Calculated properties

crystal & functional & remark & activation energy from the adsorbed reactant [eV] \\
\hline
the reaction cyclo[CH(SiCl)CHCHCHCH]* → (Cp)* + SiCl* on Ni/Si-terminated NiSi(010) (axes b < a < c) & rev-vdW-DF2 & this method missed its lab check & 0.65 \\